We ran rigid-ion Morse (force field) on the (110) surface of MgO (Fm-3m) (18.0 Å film) and found that its γ_surf is 2.02 J m⁻². In the lab, MgO (Fm-3m) shows a surface energy of 1.2 J/m² (single crystal, solid-vapour).
When a neutral V_{Cr} center in copper chromium disulfide (CuCrS2) (R3m) (+3% biaxial (0001) strain, 28-atom supercell, elemental reference states) is calculated with r2SCAN (remark: doubtful: it includes the strain energy of another functional's geometry), the defect formation enthalpy ΔHf is 3.18 eV.